DFT results

When the reaction C6H5S* + H* → PhSH at a full inhibitor layer of benzenethiol (bound by PhSH + NH2* → C6H5S* + NH3; 3.4 per nm²) on amorphous Si3N4 with 4.3 NH2 and 4.3 NH per nm² (1.16 nm² cell) is calculated with transition-state theory on rev-vdW-DF2//r2SCAN+rVV10 (remark: r2SCAN+rVV10 missed its lab check on layers' densities and losses; from a constrained structure, not a true saddle; its edge-sharing tetrahedra may be unusually reactive; one patch of a glass that a learned potential made; the loss may only thin the layer; the slab has a lower form; with estimated vibrations), the log10(r_net / s⁻¹) per site at 150 °C, competing reactions neglected is -21.7, the log10(r_net / s⁻¹) per site at 250 °C, competing reactions neglected is -14.0, the log10(r_net / s⁻¹) per site at 350 °C, competing reactions neglected is -9.0 and the log10(r_net / s⁻¹) per site at 450 °C, competing reactions neglected is -5.6.
We ran r2SCAN+rVV10//rev-vdW-DF2 on CH3CHC(O)CHCCHCHCH* dissociation to CH3CHC(O)CHCCHCHC* + H* at the (0001) surface of ruthenium (remark: not checked against measurements) and found that its ΔE_rxn (species adsorbed separately) is -0.39 eV.
When a Re-for-Al substitution in wurtzite AlN (neutral defect, directionally averaged) is calculated with r2SCAN + T-matrix and Boltzmann transport (remark: this method missed its lab check), the critical defect density nc for a 10% loss of lattice thermal conductivity (LTC) at room temperature is 1.2e+18 cm^-3 and the critical defect density nc for a 50% loss of lattice thermal conductivity (LTC) at room temperature is 2.8e+19 cm^-3.
When the gas-phase reaction Ru(chd)(CO)2 + Si(OH)(CH3)(OSiH3)2 → RuH(OSi(CH3)(OSiH3)2)(chd)(CO)2 (second reactant: a molecular model of a silanol beside a methyl; surface modeled: a low-k organosilicate; chd: 1,3-cyclohexadiene) is calculated with ωB97M-V//ωB97X-D3(BJ) (remark: not checked against measurements; the new group bends back onto the metal, which a surface may not allow), the H(products) − H(reactants) at 298 K is -62.6 kJ/mol, the free enthalpy of reaction ΔrG at 100 °C and 1 bar is 23.7 kJ/mol, the free enthalpy of reaction ΔrG at 200 °C and 1 bar is 46.8 kJ/mol, the free enthalpy of reaction ΔrG at 300 °C and 1 bar is 69.8 kJ/mol and the free enthalpy of reaction ΔrG at 400 °C and 1 bar is 92.7 kJ/mol.
When the reaction Nb(N(CH3)2)* + H* → Nb* + HN(CH3)2* on Si-terminated NbSi2(10-12) is calculated with harmonic transition-state theory on r2SCAN+rVV10//rev-vdW-DF2 (remark: the same calculation in rev-vdW-DF2 missed its lab check on barriers), the log10 of the forward rate constant in s⁻¹ at 200 °C, per site at unit coverages is -7.6, the log10 of the forward rate constant in s⁻¹ at 300 °C, per site at unit coverages is -4.1 and the log10 of the forward rate constant in s⁻¹ at 400 °C, per site at unit coverages is -1.6.
We ran RPBE on r2SCAN geometries on Si diffusion by exchange with a vacancy in TiN [Fm-3m, #225] (replacing nitrogen, with a nitrogen-site vacancy as its partner) (remark: not checked against measurements; activation energies built on it missed their lab check) and found that its 3D migration barrier is 2.49 eV and its maximum saddle-point energy of the dopant-moving jumps, with the lowest dopant–vacancy pair as zero is 2.49 eV.
We ran scalar-relativistic ωB97M-V on an isolated neutral H–Xe atom pair (lowest electronic state found, relative to the separated-atom limit) (remark: not checked against measurements) and found that its pair potential V(r) at r = 2 Å is 0.698 eV, its pair potential V(r) at r = 2.2 Å is 0.429 eV, its pair potential V(r) at r = 2.4 Å is 0.269 eV, its pair potential V(r) at r = 2.6 Å is 0.171 eV and its pair potential V(r) at r = 2.8 Å is 0.110 eV.
When the reaction O(surface) + 2 HCl(g) → 2 Cl(surface) + H2O(g) on initially bare monoclinic ZrO2(-111), after replacing 1.5 O per nm² by 2 Cl each (1.33 nm² cell) is calculated with HSE06//r2SCAN+rVV10 (remark: not checked against measurements), the coverage-averaged reaction energy, 0 → this coverage is -1.96 eV and the average ΔE of reaction over the coverage range from 0.8 per nm² to the present coverage is -1.86 eV.
We ran PBEsol on HSE06 geometries on a Co-for-Si substitution in 4H-SiC [P63mc, #186] (4H polytype, charge 0, spin 1/2, on the hexagonal site of Si, about Cs symmetry, nucleus: C with 4 Si at 1.87 to 1.89 Å, 4.76 Å from the atom with the most spin) (remark: may be spin-contaminated) and found that its ¹³C Fermi contact term a is 6.97 MHz, its ¹³C anisotropic hyperfine parameter b (A∥ = a + 2b) is 1.24 MHz and its local spin population from Voronoi analysis is 0.012 electrons.
When an Ir-for-Si substitution in quartz (SiO2) [P3221, #154] (net magnetization 2 μB (q = +1), 3 μB (q = 0), metastable geometry for q = +1) is calculated with HISS (remark: such barriers missed their lab check, and real ones can be far lower), the hole capture barrier from Marcus theory (initial charge state 0) is 0.12 eV.
When a Ti-for-Si substitution in Si2ON2 [Cmc21, #36] is calculated with r2SCAN meta-GGA (remark: the spin is unsure), the number of singly occupied orbitals in the 0 charge state is 0.0, the number of singly occupied orbitals in the -1 charge state is 1, the number of singly occupied orbitals in the -2 charge state is 0.0, the number of singly occupied orbitals in the -3 charge state is 1, the Ti site-projected magnetic moment inside the PAW augmentation sphere, defect charge -1 is 0.86 μ_B and the Ti site-projected magnetic moment inside the PAW augmentation sphere, defect charge -3 is 0.81 μ_B.
We ran ωB97M-V/SMD//B3LYP-D4 on Ge–Ge bond oxidation in GeF3-GeH3 (a germanium cluster model) by H2O2 in aqueous solution (3 additional explicit water molecules, 1 M etchant, stepwise oxidation) (remark: this method missed its lab check) and found that its Eel(reactant complex) − Eel(separated reactants) is -29.1 kJ/mol, its electronic energy of the first transition state relative to the separated reactants (Ge-O forms, Ge-Ge breaks and H transfer) is -10.8 kJ/mol, its electronic energy of the first intermediate relative to the separated reactants (with the bond broken and nothing in its place) is -46.3 kJ/mol, its electronic energy of the second intermediate relative to the separated reactants (with the bond broken and nothing in its place) is -36.5 kJ/mol, its electronic energy of the third intermediate relative to the separated reactants (with the bond broken and nothing in its place) is -43.9 kJ/mol and its electronic energy of the fourth transition state relative to the separated reactants (Ge-O forms, O-O breaks and H transfer) is 47.2 kJ/mol.
When interstitial O in amorphous In-Ga-Zn oxide (In:Ga:Zn = 1:3:6) (at a site where it rests at charge 0 as a peroxide ion, with O bonded to Ga at 1.92 Å, Zn at 2.13 Å, Zn at 2.19 Å, and O bonded to Zn at 2.08 Å, Ga at 2.08 Å, Fermi level at the conduction band minimum, against ½O2) is calculated with r2SCAN meta-GGA (remark: a learned potential made the glass; not checked against measurements, and a related check on crystals missed; one site in one model), the formation energy in charge state 0 is 0.80 eV.
When the gas-phase reaction GaMe2Et → GaHMe2 + C2H4 is calculated with transition-state theory on ωB97M-V//PBE0-D3(BJ) (remark: not checked against measurements), the log10[k∞(200 °C)/s⁻¹] is -4.7, the log10[k∞(300 °C)/s⁻¹] is -1.7 and the log10[k∞(400 °C)/s⁻¹] is 0.5.
When the reaction Ru(acac)(CO)* → Ru(CO)* + acac* on Ru/Si-terminated CsCl-type RuSi(110) (acac: acetylacetonate) is calculated with harmonic transition-state theory on optB88-vdW//rev-vdW-DF2 (remark: the same calculation in rev-vdW-DF2 missed its lab check on barriers), the lg(k_fwd/s⁻¹) at 200 °C is 3.6, the lg(k_fwd/s⁻¹) at 300 °C is 5.3, the lg(k_fwd/s⁻¹) at 400 °C is 6.6 and the lg(k_rev/s⁻¹) at 300 °C, site-normalised, unit coverages is 13.1.
When the gas-phase dissociative electron attachment e⁻ + BH2Et → BH2 + C2H5⁻ is calculated with B2GP-PLYP-D3(BJ)//ωB97X-D3(BJ) (remark: not checked against measurements), the Eth (thermochemical, 0 K) is 4.58 eV.
When Ge substituting for one Pd atom at a depth of 1.9 Å in Pd(100) is calculated with BEEF-vdW on rescaled rev-vdW-DF2 geometries (remark: the same calculation in rev-vdW-DF2 missed its lab check on pure metals), the energy to replace one palladium atom with germanium using the elemental solids as reservoirs is -1.68 eV and the segregation energy E_seg with respect to the same type of site at a depth of 3.9 Å (negative if this site is favoured) is -0.04 eV.
We ran r2SCAN+rVV10 on Be-substituted ZnO in the rocksalt structure (Be cation-site fraction 8.33%) (zero pressure, one Zn44Be4O48 SQS) and found that its mean qB(Zn) is 1.34 e, its mean qB(Be) is 1.76 e and its mean qB(O) is -1.37 e.
We ran B2GP-PLYP-D3(BJ)//ωB97X-D3(BJ) on the gas-phase dissociation nPrSH → C2H5 + CH2SH (parent molecule: 1-propanethiol) (remark: not checked against measurements) and found that its BDE at 0 K is 3.40 eV.
When CH2CO adsorbed on the W (110) facet is calculated with rev-vdW-DF2, the ΔZPVE on adsorption is 0.06 eV, the net atoms-in-molecules (AIM) charge of the adsorbate is -1.25 e, the ΔΦ (after minus before adsorption) at one adsorbate per 1.14 nm² is -0.13 eV and the ω_max of the adsorbate (harmonic) is 3102 cm^-1.
We ran r2SCAN+rVV10//PBE0-D3(BJ) on the gas-phase reaction Ni(EtCp)2 → Ni(EtCp)(CH3) + cyclo[C(CH2)CHCHCHCH] (remark: the same calculation in ωB97M-V missed its lab check on main-group barriers; the saddle lies below the separated products; a bond opens before this saddle, over an unknown barrier) and found that its one-step enthalpy of activation, 298 K is 248.7 kJ/mol.
When a surface Al atom (bonded to 6 Ru and 2 Al, and to F of the adsorbate; 0.1 Å above the adsorbate-free surface's top heavy atom; one of 2 alike) beside reacted XeF2 (split into Xe (on Ru), F (on Al) and F (on Al and Ru)) on clean RuAl(110) surface (surface concentration Γ = 1.00 nm⁻²) is calculated with RPBE ΔSCF on r2SCAN+rVV10 geometries (remark: its lab check passed, but had no case like this; its calibration, in a metal, may not carry over; other products may be lower), the Al 2p3/2 core-level binding energy (CLBE, Fermi-level reference, aligned to one measured peak) is 72.34 eV.
When gaseous OsH3 (name: osmium trihydride) is calculated with ωB97X-D3(BJ), the harm. freq. (mode 1/6, ascending) is 692 cm^-1, the harm. freq. (mode 2/6, ascending) is 711 cm^-1, the harm. freq. (mode 3/6, ascending) is 712 cm^-1, the harm. freq. (mode 4/6, ascending) is 2268 cm^-1, the harm. freq. (mode 5/6, ascending) is 2268 cm^-1 and the harm. freq. (mode 6/6, ascending) is 2313 cm^-1.
We ran DFT-LDA on a periodic (110) heterostructure of rutile-structured TiO2 and GeO2 (2 and 1 cation planes in turn, stress-free, space group Cmmm, the ideal rutile cell's axes a ≤ b) (remark: the same calculation in PBEsol on the r2SCAN+rVV10 structure missed its lab check) and found that its high-frequency dielectric constant along a is 6.20, its optical dielectric constant along the b axis is 6.20 and its optical-frequency dielectric constant for E ∥ c is 7.47.